compound	symmetry	system	functional	remark	result
the aqueous reaction HF + [BF(OH)3]⁻ → H2O + [BF2(OH)2]⁻	-	undissociated molecules at 1 mol/L in pure water, no explicit solvent	r2SCAN-D4/SMD//B3LYP-D4	ωB97M-V favors borates' fluorination far too much, to judge by measurements; the continuum hydrates HF too weakly	reaction free energy at 25 °C -56.4 kJ mol⁻¹
hydroxyl-terminated monoclinic HfO2(-111) with 2.3 terminal and 2.3 bridged OH per nm²	-	band of the torsion of OH bonded to Hf (one mode per cell) at the reacting site before the step O-H* + HfCl4 → O-HfCl3* + HCl, 1.3 nm² per periodic cell	r2SCAN+rVV10	not checked against measurements	IR intensity per cell with the field normal to the surface 51 km/mol
W3NiB3	Cmcm	r2SCAN structure, axes a < b < c	PBEsol + Boltzmann transport with a constant mean free path	not checked against measurements	Δρ⊥/ρ0 (orbital, averaged over three axes, Bλ = 100 T·nm) 1.6 %; Δρ⊥/ρ0 (orbital, averaged over three axes, Bλ = 1000 T·nm) 38 %; orbital Δρ∥/ρ0 averaged over three axes at Bℓ = 100 T·nm 0.69 %; orbital Δρ∥/ρ0 averaged over three axes at Bℓ = 1000 T·nm 15 %
clean (110) facet of W	-	reaction BuCHCH2 → C6H11* + H* (by C-H scission; BuCHCH2 = 1-hexene), in-plane cell area 1.13 nm²	optB88-vdW//r2SCAN+rVV10	not checked against measurements	ΔEr for forming the adsorbed products from the non-interacting reactants -2.20 eV
amorphous In-Ga-Zn oxide (In:Ga:Zn = 2:1:3)	-	In atom (bonded to 6 O at 2.12 to 2.28 Å), defect-free, quenched sample 1	HSE06 on r2SCAN geometries	such values missed their lab check, which had only other elements; a learned potential made the glass	C_Q(¹¹⁵In) -203 MHz
neutral aqueous hydrolysis of Si(OH)3–OSiH3 (a cluster mimicking SiO2) at the Si–O bond	-	no further explicit waters, etchant at 1 mol/L, an alternative to the lowest path found, direct path with no adduct	ωB97M-V/SMD//B3LYP-D4	this method missed its lab check	Gibbs free energy of activation ΔG‡ at 25 °C for the greatest climb from the reactants or any previously reached minimum 145.3 kJ mol⁻¹
gas-phase reaction RuCp(allyl)(CO) + H2 → RuCpH(CO) + propene	-	-	transition-state theory on ωB97M(2)//PBE0-D3(BJ)	not checked against measurements; oxidative addition wasn't searched	log10 of the effective first-order rate constant in s⁻¹ for 100 Pa of coreactant at 200 °C -17.6; log10 of the effective first-order rate constant in s⁻¹ for 100 Pa of coreactant at 300 °C -13.7; log10 of the effective first-order rate constant in s⁻¹ for 100 Pa of coreactant at 400 °C -11.0
single Ta adatom on clean Si(100)-p(2×2) with buckled dimers	-	without surface reaction	PBEsol	the same calculation in r2SCAN+rVV10 missed its lab check; may include a change of the surface itself	energy released on adsorbing a free atom from vacuum (positive if exothermic) 7.57 eV
GeAsSe	Pnna, no. 52	P_{i}	r2SCAN+rVV10	the spin is unsure; a lower state may be missing; the guest may have taken a host atom's site	unpaired electron number in the q = +3 state 0.0; unpaired electron number in the q = +2 state 1; P local moment for q = +2 (PAW sphere) 0.00 μ_B
pyrrole adsorbed on Ir(111), with a quarter layer of O in fcc hollows (2×2)	-	coverage 0.98 × 10¹⁴ cm⁻², molecular state	r2SCAN+rVV10	a bond of the surface opens	net Bader charge of the adsorbate 0.65 e; work function shift upon adsorption -1.13 eV
restructured, hydroxylated h-La2O3(0001) surface bearing OH, after uptake of 1.7 HCl molecules per nm²	-	removal of one surface atom as H2O(g), 1.20 nm² slab cell	rev-vdW-DF2//r2SCAN+rVV10	not checked against measurements; a rebuilt layer, which a real surface needn't reach; an upper bound	ΔE_removal at the most favorable site found, with any ligands drawn from the surface 1.55 eV
Cu-Bi compound CuBi	Pmma, no. 51	r2SCAN cell and atomic positions, with c > a > b	LAK	without dispersion, so weakly bound layers or chains may lie too far apart	average Fermi velocity 9.32 ×10⁵ m/s
the reaction Ru(cymene)(chd)* → Ru(cyclo[CH2CHCHCHCHCH])(cymene)* + H* on Ru(0001) precovered with 5.7 NH per nm²	-	1.59 nm² cell, chd: 1,3-cyclohexadiene, cymene: p-cymene	RPBE//rev-vdW-DF2	it binds differently on the clean surface	coverage-induced shift of the transition-state energy from its clean-surface value, both relative to the gas phase 0.63 eV
gaseous VI4	-	name: vanadium tetraiodide	ωB97X-D3(BJ)	-	ZPVE 0.093 eV; lowest vibrational frequency in the harmonic approximation 41 cm⁻¹; harmonic wavenumber of the highest-frequency mode 364 cm⁻¹
CH3C(O)CHC(CH2)O adsorbed on Co/Si-terminated CoSi(100) precovered with 15.4 Si per nm²	-	1.17 nm² cell	rev-vdW-DF2	the surface itself rearranges; an adsorbed state may be short-lived	smallest bond length between C of the adsorbate and Si of the surface 1.93 Å; smallest bond length between O of the adsorbate and Si of the surface 1.70 Å; length of the longest C-C bond within the adsorbed species 1.52 Å; longest C-O bond length in the adsorbate 1.42 Å
Pb adatom on a free-standing 1H-TaS2 monolayer with a V_S2 column vacancy (top and bottom S of the same column missing)	-	-	rev-vdW-DF2	the same calculation in r2SCAN+rVV10 missed its lab check	transition-state energy relative to the isolated atom, for passage through the sheet -1.17 eV; transition-state energy for passing through the sheet, relative to bulk Pb 1.98 eV; energy relative to an adatom on the pristine sheet at the transition state for passing through 2.62 eV
alpha-quartz silica	P3221, no. 154	Hf_{Si}–H_{i} center, charge 0, spin 1/2, about C1 symmetry, nucleus: O with 2 Si at 1.61 to 1.62 Å, 2.33 Å from the atom with the most spin, mean of 2 alike	PBEsol on HSE06 geometries	this charge is never the stable one	isotropic ¹⁷O hyperfine constant A_iso -16.1 MHz; ¹⁷O anisotropic hfi parameter (A∥ − a)/2 -5.24 MHz; electric quadrupole interaction constant eQV_zz/h of O-17 -5.03 MHz; site spin magnetisation (Voronoi-cell integration) 0.030 electrons
bare W(110) vs. a-SiO2 (4.1 OH/nm²)	-	initial uptake of bis(cyclopentadienyl)dimethylhafnium after the inhibitor butanal (100 Pa; a layer with a one-molecule gap in each cell wherever it stays), P_prec = 10 Pa	transition-state theory on rev-vdW-DF2//r2SCAN+rVV10 (no better than guessing on published processes)	this method missed its lab check on sticking probabilities; first steps on ideal surfaces, not a film's selectivity; one patch of a glass that a learned potential made; the slab has a lower form; this approach missed its lab check on selectivity; uptake on W(110) is rough	log10 of the relative uptake rate on W(110) versus SiO2 at 150 °C -3.9; log10 of the relative uptake rate on W(110) versus SiO2 at 250 °C -4.3
gas-phase dissociative electron attachment e⁻ + V(NEtMe)2 → V(NEtMe)⁻ + NEtMe	-	-	PBE0-D3(BJ)//ωB97X-D3(BJ)	not checked against measurements	Eth (thermochemical, 0 K) 2.65 eV
two-atom system of uncharged Cl and Os in free space	-	energies in the center-of-mass system, collision at zero impact parameter, lowest state found	scalar-relativistic ωB97M-V	not checked against measurements; lacks spin-orbit coupling, which matters here	distance of closest approach at 1 eV 1.702 Å; distance of closest approach at 3 eV 1.641 Å; distance of closest approach at 10 eV 1.502 Å; distance of closest approach at 30 eV 1.306 Å; distance of closest approach at 100 eV 1.057 Å
gas-phase dissociative electron attachment e⁻ + Ir(MeCp)(C4H6) → Ir(MeCp)⁻ + 1,3-C4H6	-	ligand: butadiene	r2SCAN-D4//ωB97X-D3(BJ)	not checked against measurements	Eth (thermochemical, 0 K) 3.55 eV
gallium nitride	-	As_{i}	DD-RSH-CAM	a lower state may be missing; a further charge may be stable; this method missed its lab check	highest stable charge state 3 e; lowest stable net charge -1 e
Ni in the Σ = 5 (310) symmetric tilt boundary of fcc Cu, tilt axis [001]	-	replacing Cu, 4.95 solute atoms per nm²	r2SCAN	the solute's site lies off the boundary plane	min. Ni-Cu interatomic distance, d_min 2.42 Å; Bader charge qB of the Ni impurity -0.07 e; normal expansion relative to the clean grain boundary -0.03 Å
Ti(C2H5)I3 adsorbed on Al-terminated γ-TiAl(110)	-	-	rev-vdW-DF2	-	net Bader charge of the adsorbate -1.50 e; adsorption-induced work function shift Δφ for a surface area of 1.37 nm² per adsorbate 0.16 eV; harmonic ν_max of the adsorbate 2999 cm⁻¹
amorphous Si3N4 with 4.3 NH2 and 4.3 NH per nm²	-	reaction [C4H10N]H* + HfCp(NMe2)3 → [C4H10N]Hf(C5H5)(NMe2)2* + HNMe2 (HfCp(NMe2)3 = (cyclopentadienyl)tris(dimethylamido)hafnium) at a full inhibitor layer of butylamine (bound by BuNH2 → C4H11N*; 1.7 per nm²), 1.16 nm² cell, gas at 10 Pa	transition-state theory on rev-vdW-DF2//r2SCAN+rVV10	not checked against measurements; an unconfirmed saddle; its edge-sharing tetrahedra may be unusually reactive; one patch of a glass that a learned potential made; other bonds change too; the slab has a lower form; with estimated vibrations	Arrhenius activation energy for reaction from the adsorbed state (250 °C) 0.93 eV; log10 of the first-order rate constant for reaction of the adsorbed species, in s⁻¹, at 250 °C 3.0; log10 of the reaction probability per surface collision at 250 °C -8.2
amorphous SiOCN with 11% H (modelled as Si40O40N18C10H14)	-	reaction Si-N + HF → Si-F + H-N of one molecule with one Si-N bond, at one 1.75 Å bond picked for a low product, with the attacked Si bonded to 2 O and 2 N, and the leaving N to 3 Si at angles of 125° and 126° to the bond, at the transition state	r2SCAN+rVV10	the glass is a bond-switching model	partial charge of the attacked silicon from Bader analysis 3.18 e; QTAIM charge of the leaving N atom -2.13 e; Bader charge q of the F from the incoming molecule -0.81 e; Bader charge q(H) of the transferred atom 0.56 e
hydroxylated α-Al2O3(0001) (15.3 bridging OH per nm²) with adsorbed SiBr4	-	coverage 0.73 × 10¹⁴ cm⁻², molecular state	ωB97M-V//r2SCAN+rVV10	not checked against measurements	energy of adsorption, negative when adsorption is favorable -0.56 eV
reaction In(O2CH)2(g) + e⁻ → In(O2CH)(g) + O2CH⁻(g)	-	-	PBE0-D3(BJ)//ωB97X-D3(BJ)	not checked against measurements	Eth (thermochemical, 0 K) -1.26 eV
BBr2⁻ + I dissociation channel of electron attachment to an isolated BBr2I molecule	-	-	CCSD(T)//ωB97X-D3(BJ)	not checked against measurements	Eth (thermochemical, 0 K) 1.62 eV
clean RuAl(110) surface	-	surface Al atom (bonded to 6 Ru and 3 Al, and to 2 C and Co of the adsorbate; 0.2 Å below the adsorbate-free surface's top heavy atom) beside intact adsorbed CoCp(CO)2, adsorbate coverage of 1.00 per nm²	RPBE ΔSCF on r2SCAN+rVV10 geometries	its lab check passed, but had no case like this; its calibration, in a metal, may not carry over	Al 2p3/2 core-level binding energy (CLBE, Fermi-level reference, aligned to one measured peak) 72.35 eV
Ag_5 cluster on the clean TaC(100) surface	-	putative global minimum, unreacted with the surface	r2SCAN+rVV10	this method missed its lab check	island binding energy per atom with respect to well-separated adatoms (> 0 if bound) 0.64 eV; adatom detachment energy (one atom, final state an isolated adatom) 0.76 eV; energy per atom above the bulk-metal reference 0.71 eV; cohesive energy per atom of the adsorbed cluster, including its bonding to the surface, vs. free atoms (positive = bound) 2.46 eV; E_frag (3 + 2 atoms, fragments adsorbed) 1.37 eV
hydroxylated monoclinic ZrO2(-111), with 4.5 bridging OH per nm²	-	reaction O-H* + HfCl4 → O-HfCl3* + HCl at a full inhibitor layer of acetylacetone (enol) (bound by Hacac + OH* → C5H7O2* + H2O; 3.0 per nm²), 1.33 nm² cell	r2SCAN+rVV10	not checked against measurements; from a constrained structure, not a true saddle	TS energy relative to separated reactants 0.02 eV; Ea from the adsorbed state 0.39 eV; ΔE‡ shift of the TS level by the inhibitor (inhibited − uninhibited, best site on each) 2.38 eV